Calculated properties

crystal & symmetry & theory & result \\
\hline
Tl2ZrTe3 & P21/m & r2SCAN+rVV10 & electrons per atom (filled shells, Tl 6s) 1.9; band centre from the valence band top (filled shells, Tl 6s) -5.39 eV; electrons per atom (filled shells, Tl 6p) 1.1; electrons per atom (filled shells, Zr 4d) 2.8; band centre from the valence band top (filled shells, Zr 4d) -2.94 eV; electrons per atom (filled shells, Te 5s) 1.7 \\
KTl2YF6 & P21/c & DFT (r2SCAN) & electrons per atom (filled shells, K 3p) 6.0; band centre from the valence band top (filled shells, K 3p) -10.31 eV; electrons per atom (filled shells, Tl 6s) 1.9; band centre from the valence band top (filled shells, Tl 6s) -1.83 eV; electrons per atom (filled shells, Tl 6p) 0.4; band centre from the valence band top (filled shells, Tl 6p) -2.39 eV \\